Compound & Functional & Remark & d_TS(ad–Cu), shortest, lowest-barrier hop [angstrom] & Height above the topmost atom of the clean surface at the saddle point of the lowest-barrier hop [angstrom] & Bader charge in the transition state (TS) of the easiest hop [e] & Absolute Hirshfeld spin moment of the adatom at the saddle point of the easiest hop [Bohr magnetons] \\
\hline
single W adatom on Cu(111) with Au in a quarter of its top layer & r²SCAN+rVV10 & the added element's arrangement is assumed & 2.34 & 1.71 & 0.47 & 3.64 \\